Computed values

[PBEsol on HSE06 geometries] 4H-silicon carbide, Cl_C-Fᵢ pair, 4H polytype, charge -1, spin 1/2, on the hexagonal site of C, about C1 symmetry, nucleus: Si with 4 C at 1.85 to 1.88 Å, 2.65 Å from the atom with the most spin: net spin on the atom (in its Voronoi cell) = 0.040 electrons
[LAK with a full core hole on r2SCAN geometries] amorphous Ga-Zn oxide (Ga:Zn = 2:1), O atom (neighbours Ga at 1.84 Å (which has 4 O), Ga at 1.86 Å (5 O), Ga at 1.96 Å (5 O)), defect-free, quenched sample 8, 1 eV broadening, energy scale calibrated to ZnO's measured peak (remark: not checked against measurements; a learned potential made the glass): peak cross-section of the O K-edge absorption (1st of 3 peaks) = 1.32 Mb, peak cross-section of the O K-edge absorption (2nd of 3 peaks) = 0.72 Mb, peak cross-section of the O K-edge absorption (3rd of 3 peaks) = 0.50 Mb
[RPBE//r2SCAN+rVV10] hydroxylated HfO₂(1̄11) of the monoclinic phase, with 2.3 terminal and 2.3 bridging OH groups per nm², reaction O-H* + SiH3Cl → O-SiH3* + HCl (first ligand exchange), 1.31 nm² cell (remark: r2SCAN+rVV10 missed its lab check on barriers; a higher saddle may lie on the way; a lower path may exist; other bonds change too): activation barrier (largest rise from a minimum to a saddle) = 1.03 eV, transition-state energy (relative to the separated reactants) = 0.72 eV, reverse barrier (from an intermediate) = 1.46 eV, overall barrier (largest rise from any state to a later one, desorption included) = 1.03 eV
[DFT (PBEsol)] amorphous SiO2 with 4.1 OH per nm², band of the symmetric Si-Cl stretch of Cl bonded to Si (mixed with the skeletal bend at Si bonded to C, two Cl and O; one mode per cell) at the reacting site before the step O-H* + O-Si(nPr)Cl2* → (O)2Si(nPr)Cl* + HCl (earlier: Si(nPr)Cl3 binds at O-H and loses Cl as HCl), 1.5 nm² cell (remark: such values missed their lab check in r2SCAN+rVV10; one small patch, and a learned potential made the glass; less sure, as it couples to atoms that were held): harmonic wavenumber = 497 cm-1
[HSE06-D3(BJ)//r2SCAN+rVV10] α-Al₂O₃(11̄02) covered by 4.1 terminal OH and 4.1 bridging OH groups per nm², etch step HCl(g) → Cl (on 1 Al) + H (on 1 OH) (HCl splitting its H-Cl bond, starting over Al and O), 1.22 nm² cell (remark: not checked against measurements): reaction energy (from the separated reactants to the product) = -1.71 eV, energy of the same dissociation (from the separated reactants to its lowest product found, which may be bonded otherwise than in the equation) = -1.84 eV
[HSE06 hybrid DFT] hexagonal La2O3 (space group P-3m1), Ge on La's site next to N on O's site, charge +3, spin 1/2, on the O site with 4 La at a mean 2.39 Å, about C1 symmetry, nucleus: La with 7 O at 2.39 to 2.75 Å, 5.37 Å from the atom with the most spin: net spin on the atom (in its Voronoi cell) = 0.001 electrons, net p spin on the atom (in its PAW sphere) = 0.001 electrons
[r2SCAN meta-GGA] Si (silicon) (space group Fd3̄m), thallium on the silicon site at the undissociated 60° dislocation, Burgers vector 1/2⟨110⟩, line along ⟨110⟩, glide plane (111), core structure: glide set, with a 5/7 ring and its core atoms paired along the line, one defect per 15.4 Å of line (remark: this method missed its lab check; the clean dislocation would itself be charged): binding energy to the dislocation (positive if they attract, charge -1) = 1.26 eV
[optB88-vdW//rev-vdW-DF2] SiHCl3 adsorbed on Si-terminated tetragonal MoSi2(112) precovered with 3.6 (Cp) per nm², 1.65 nm² cell (remark: the same calculation in rev-vdW-DF2 missed its lab check on clean surfaces; the search may have missed a lower arrangement of the layer): adsorption energy (negative if bound) = -0.49 eV
[HSE06 hybrid DFT] near-interfacial O_i defect in an a-HfO₂/a-In₂O₃ stack, 0.3 Å into the amorphous HfO2 from interface 2, bonded to 1 Hf + 2 O at charge +2, bonded to 3 Hf at charge -2 (remark: one site in one model; a metastable level; the glass itself may hold the carrier; this method missed its lab check): transition level above valence band of amorphous In2O3 (+1/0) = 0.33 eV, transition level below conduction band of amorphous In2O3 (+1/0) = 1.71 eV, transition level above valence band of amorphous HfO2 (+1/0) = 0.33 eV, transition level below conduction band of amorphous HfO2 (+1/0) = 5.23 eV
[ωB97M-V/SMD//B3LYP-D4] aqueous cleavage of the Si-Si bond of SiH(OSiH3)(SiH3)-SiH3 (a cluster model of silicon's native oxide) by OH⁻ with N(CH3)4⁺, 3 further explicit waters, etchant at 1 mol/L, its parts already together, associative path (remark: this method missed its lab check): electronic energy of the reactant complex relative to the separated reactants = -30.1 kJ/mol, electronic energy of the first transition state relative to the separated reactants (Si-O forms and H transfer) = -32.5 kJ/mol, electronic energy of the first intermediate relative to the separated reactants (adduct) = -73.8 kJ/mol, electronic energy of the second transition state relative to the separated reactants (Si-Si breaks) = -63.9 kJ/mol, electronic energy of the second intermediate relative to the separated reactants (with the bond broken and a new group on the center) = -72.9 kJ/mol, electronic energy of the third transition state relative to the separated reactants (H transfer) = -63.7 kJ/mol
[harmonic transition-state theory on RPBE//rev-vdW-DF2] HCHO* → HCO* + H* on Mo(110) already carrying 2.9 × 10¹⁴ (CH₃)₃CN/cm², 1.75 nm² cell: log10 of the forward rate constant in s⁻¹ (200 °C) = 10.3, log10 of the forward rate constant in s⁻¹ (300 °C) = 10.8, log10 of the forward rate constant in s⁻¹ (400 °C) = 11.2, log10 of the backward rate constant in s⁻¹ (300 °C, per site at unit coverages) = 6.2
[PBEsol ΔSCF on HSE06 geometries] Si₄O₅N₂/Si(001) interface, Si atom (bonded to 1 O at 1.63 Å, 2 N at 1.71 to 1.72 Å and 1 Si at 2.42 Å; 1.4 Å from the defect's centre; 1.0 Å into the amorphous Si4O5N2 from the interface) at an N vacancy (charge 0; spin moment 1 μB; 0.4 Å into the amorphous Si4O5N2 from the interface) in a stack (remark: atoms' shifts narrowly missed their lab check; one small model of the interface; the mean of any spin-split line; the frozen core made Si's shifts 12% too large in test molecules): core-level Si 2p binding-energy shift (relative to the same atom without the defect) = -0.25 eV
[HSE06 hybrid DFT] HfZrO4 (space group Pc), Y on Hf's site, polar orthorhombic phase, Hf and Zr in alternate (001) planes, charge 0, spin 1/2, about C1 symmetry, nucleus: Y with 7 O at 2.15 to 2.43 Å, part of the defect, 4.66 Å from the atom with the most spin (remark: a lower, rearranged state exists; the defect's images may have set the spin's place): net spin on the atom (in its Voronoi cell) = 0.004 electrons, net p spin on the atom (in its PAW sphere) = 0.005 electrons, net d spin on the atom (in its PAW sphere) = 0.001 electrons, net f spin on the atom (in its PAW sphere) = 0.002 electrons
[optB86b-vdW on r2SCAN geometries] PtAl₂ (platinum dialuminide) (space group Fm3̄m), molybdenum diffusion by exchange with a vacancy, on Al's site, paired with a vacancy of Al (remark: not checked against measurements): solute-vacancy binding energy (positive if they attract) = 0.12 eV
[rev-vdW-DF2] Al(C₂H₅)Cl₂ adsorbed on Al-terminated D023-ZrAl₃(110): shortest bond from adsorbate Al to surface Al = 2.93 Å, shortest bond from adsorbate Al to surface Zr = 2.93 Å, shortest bond from adsorbate Cl to surface Al = 2.32 Å, Al-C bond length within the adsorbate = 1.99 Å, C-C bond length within the adsorbate = 1.53 Å, longest Al-Cl bond length within the adsorbate = 2.44 Å
[RPBE] Cu (copper) (space group Fm3̄m), ordered substitutional alloy with Ir occupying 1/16 of the Cu sites, neutral Cu15Ir cell of symmetry Im-3m, in tension along [110], other stresses relaxed (remark: not checked against measurements; earlier instabilities weren't tested): ideal tensile strength (first peak of the true stress) = 4.81 GPa, engineering tensile strain at the peak stress = 7.5 %, change in the ideal tensile strength from the pure host's = 8.5 %
[HSE06 on r2SCAN geometries] amorphous GaZnO_x (Ga/Zn = 1/1), Ga atom (bonded to 4 O; 3.97 Å from the defect) at interstitial H (charge -1; as a hydroxyl; nearest metals Zn at 2.3 Å, Zn at 2.5 Å, Zn at 2.6 Å, Zn at 2.6 Å and Ga at 2.8 Å) (remark: such values missed their lab check; a learned potential made the glass; metals trap two of the electrons): quadrupole coupling C_Q of ⁷¹Ga = -8.6 MHz
[binary-encounter-Bethe (BEB) theory on Hartree-Fock orbitals with an ωB97M-V threshold] gaseous AlF3(PMe3), name: trifluoro(trimethylphosphine)aluminium (remark: this method missed its lab check): peak total electron-impact ionization cross section = 15.4 Å²
[HSE06 on r2SCAN+rVV10 geometries] Zn-Hf co-doped h-BN-like AlN (8.33% Zn, 8.33% Hf of cation sites), constrained to be planar, clamped to the wurtzite phase's (0001) plane at +1% biaxial strain, one quasi-random Al40Zn4Hf4N48 cell (remark: not checked against measurements): highest filled level relative to the wurtzite film's (aligned at the anions) = 0.87 eV, lowest empty level relative to the wurtzite film's (aligned at the anions) = 0.44 eV
[HSE06 hybrid DFT] cristobalite-like germanium diselenide (space group I4̄2d), point defect Cu_Ge (remark: less sure for a partly filled d or f shell; a charge may not be stable; the host's gap may be too narrow; this method missed its lab check): transition level above valence band (+3/+1) = 0.28 eV, transition level below conduction band (+3/+1) = 2.16 eV, transition level above valence band (-2/-3) = 2.30 eV, transition level below conduction band (-2/-3) = 0.14 eV
[DD-PBE0 on HSE06 geometries] monoclinic zirconium dioxide (space group P2₁/c), N_O-Si_Zr pair, charge 0, spin 1/2, on the O site with 4 Zr at a mean 2.21 Å, about C1 symmetry, nucleus: Zr with 6 O at 2.00 to 2.27 Å and 1 N at 2.86 Å, 2.86 Å from the atom with the most spin (remark: this charge is never the stable one): quadrupole coupling eQVzz/h of ⁹¹Zr = -55.0 MHz, net spin on the atom (in its Voronoi cell) = 0.004 electrons
[HSE06 ΔSCF] fully strained Al₀.₂₅Ga₀.₇₅N epilayer on GaN(0001), Al atom (bonded to 4 N at 1.89 to 1.91 Å; 3.9 Å from the defect's centre; 1.6 Å into the Al0.25Ga0.75N from the interface at the Ga face (0001) of GaN) at interstitial H (charge +1; 0.2 Å into the Al0.25Ga0.75N from the interface at the Ga face (0001) of GaN) in a stack (remark: atoms' shifts narrowly missed their lab check; one small model of the interface; the alloy is an ordered stand-in; the frozen core made Al's shifts 12% off in test molecules): core-level Al 2p binding-energy shift (relative to the mean line inside the Al0.25Ga0.75N without the defect) = 0.34 eV
[ωB97X-D3(BJ)] product adduct of the vapor-phase abstraction step Ti(CH₃)Cl₃ + OH → Ti(CH₂)Cl₃ + H₂O, doublet: C-H distance (bond that the reaction breaks) = 3.47 Å, C-H Mayer bond order (bond that the reaction breaks) = 0.00, O-H distance (bond that the reaction forms) = 0.97 Å, O-H Mayer bond order (bond that the reaction forms) = 0.95
[ωB97X-D3(BJ)] gas-phase ligand exchange AlF3 + Si(CH3)3(N(CH3)2) → Al(N(CH3)2)F2 + SiF(CH3)3: activation entropy at 298 K and 1 bar (from separated reactants, singlet path) = -203.5 J/(mol K), zero-point contribution to the activation enthalpy (from separated reactants, singlet path) = 10.0 kJ/mol
[r2SCAN+rVV10] charge-compensated Ho-doped tetragonal HfO₂ (P42/nmc) with Ho on 12.5% of cation sites and vacancies on 3.12% of O sites, stress-free, one quasi-random Hf28Ho4O62 cell (remark: the tetragonal cell is distorted, and is tetragonal only on average; the cell is held, and may deform if free): effective polar phonon frequency = 229 cm-1
[HSE06 hybrid DFT] CuAu-I ordered GaInAs₂, point defect Pd_Ga, an ordered alloy, in its lowest form at each charge (remark: the spin is unsure; not checked against measurements): relaxation volume (charge +1, Fermi level at the valence band top) = -2.2 Å³, relaxation volume (charge +1, Fermi level at the conduction band bottom) = 14.4 Å³, slope of the formation energy with tensile biaxial strain in the (001) plane (charge +1, Fermi level at the valence band top) = -88 meV/%, slope of the formation energy with tensile strain under uniaxial stress along [100] of the tetragonal cell (charge +1, Fermi level at the valence band top, minimum over orientations) = -108 meV/%, slope of the formation energy with tensile strain under uniaxial stress along [100] of the tetragonal cell (charge +1, Fermi level at the valence band top, maximum over orientations) = 22 meV/%
[rev-vdW-DF2] bare Ir(111) surface, band of the bend of CH bonded to two C and Pt (mixed with the bend of CH bonded to two C and Ir; the 4th highest in wavenumber of 4 such; one mode per cell) at the reacting site after the step Pt(MeCp)Me3 → Pt(MeCp)Me2* + Me*, 1.0 nm² cell (remark: not checked against measurements; other bonds also changed, which the equation doesn't show; the product may have lower forms): infrared intensity (per cell, field normal to the surface) = 1.8 km/mol
[HSE06 on r2SCAN geometries] low-density amorphous structure of InGaZnO₄ at 5.24 grams per cubic centimetre, Zn atom (bonded to 5 O; to 4 O without the defect; 2.56 Å from the defect) at interstitial H (charge -1; as a hydroxyl; nearest metals Zn at 2.5 Å, Zn at 2.6 Å, In at 2.8 Å, Ga at 2.9 Å and Zn at 3.1 Å) (remark: such values missed their lab check; a learned potential made the glass; the structure isn't a minimum in HSE06; metals trap two of the electrons, and in HSE06 such forms are almost never as stable as charge +1): quadrupole coupling C_Q of ⁶⁷Zn = 18.2 MHz
[r2SCAN meta-GGA] amorphous GaZnO_x (Ga/Zn = 1/5), Zn atom (bonded to 4 O; to 3 O without the defect; 3.91 Å from the defect) at an O vacancy holding two H (charge 0; as two H on metals; the missing O was bonded to 1 Ga and 3 Zn; nearest metals Zn at 1.6 Å, Ga at 2.0 Å, Zn at 2.2 Å, Zn at 2.3 Å and Ga at 3.3 Å) (remark: not checked against measurements; a learned potential made the glass; with the core hole its sign may differ): initial-state Zn 1s binding-energy shift (relative to its element's mean in the defect-free film) = 0.56 eV, initial-state Zn 1s binding-energy shift (relative to the same atom without the defect) = -0.12 eV
[TASK on r2SCAN geometries] InP:C (F-43m, N_C = 3.1×10²⁰ cm⁻³, 1.56% of In sites), periodic array of neutral dopants, at the undoped r2SCAN+rVV10 lattice, site symmetry 3m, no spin-orbit coupling (remark: not checked against measurements; another form is close in energy, and other methods may prefer it): magnetic moment per dopant = 1 μB, magnetic moment on C = 0.36 μB, magnetic moment on C's neighbors = -0.01 μB
[rev-vdW-DF2] outward hopping of atomic P at the Pt(111) facet, 2.1 P atoms/nm², from its most stable site up to 2.15 Å deep to that on the surface (remark: not checked against measurements; the highest saddle may be that of a move along the surface): overall barrier (without zero-point energy) = 0.42 eV, zero-point correction to the barrier = -0.02 eV, rate prefactor (300 °C) = 6.6e+12 s⁻¹
[binary-encounter-Bethe (BEB) theory on G0W0 levels//ωB97X-D3(BJ)] gaseous SnMe3(dmae), name: (2-dimethylaminoethoxo)trimethyltin (remark: not checked against measurements): electron energy at the peak of the ionization cross section = 72 eV